Calculated properties

an extra O atom in amorphous Cu50Ta50, mean over cells / DFT (r2SCAN) (remark: not checked against measurements; the glass itself settled at a site, which makes this unsure; a most stable site has a host atom moved to another place, and a lower one may have been missed; a learned potential made the glass) / zero-point correction to the solution energy at the most stable site (from triplet O2 gas) 0.03 eV / ZPE correction to the diffusion activation energy -0.02 eV